DFT results

compound & symmetry & system & method & remark & result & experiment \\
\hline
rhombohedral In$_{3}$GaO$_{6}$ & R3 & - & GW (G0W0@PBEsol) & - & computed bandgap 2.22 eV & - \\
HfZrO4 & I-4m2 & - & r²SCANh & - & computed largest eigenvalue gap in the neighborhood of the Fermi level 5.520 eV; computed E$_{gap}$ (HOMO-LUMO) 5.520 eV & - \\
monoclinic Ag$_{2}$CdSn & P2$_{1}$/m & - & PET-MAD-S 1.6 (machine-learned potential) & - & volume 20.1 A^3/atom & - \\
monoclinic BiSb$_{3}$Te$_{6}$ & Pm & sheet, 1 layer thick & DFT-LDA & - & E$_{f}$ -0.08 eV per atom & - \\
cubic CsKBi$_{2}$O$_{6}$ & Fm$\bar{3}$m & - & MACE-MPA-0 (machine-learned potential) & - & volume 16.8 A^3/atom & - \\
rhombohedral BiAlO3 & R3c & - & DFT (PBEsol) & - & computed bandgap 2.78 eV & - \\
orthorhombic ZnAl$_{2}$P$_{2}$I$_{2}$ & Fmm2 & - & PET-MAD-S 1.6+D3(BJ) (machine-learned potential) & - & K$_{0}$ 24 GPa & - \\
AlAs & - & (110) film, thickness ≈ 12 Å & DFT (PBE) & - & conduction band minimum below the vacuum level 4.29 eV & - \\
(100)-oriented orthorhombic TiGeSi surface & Fdd2 & slab thickness = 4.9 Å & r2SCAN meta-GGA & doubtful: it includes the strain energy of another functional's geometry & surface energy per unit area 1.17 J/m^2 & - \\
Al & I4/mmm & - & DFT-LDA & - & density of states within about 0.4 eV of the Fermi energy 0.398 states/eV per atom & - \\
(010)-oriented monoclinic NaOH surface & - & slab thickness = 5.1 Å & SCAN & - & conduction band minimum below the vacuum level 1.42 eV & - \\
rutile TiO2 & P42/mnm & neutral H interstitial, 24-atom cell & GFN1-xTB (tight binding) & - & computed largest eigenvalue gap in the neighborhood of the Fermi level 1.790 eV; computed E$_{gap}$ (HOMO-LUMO) 0.000 eV & undoped TiO2 (rutile, P42/mnm): band gap = 3.0 eV (direct) \\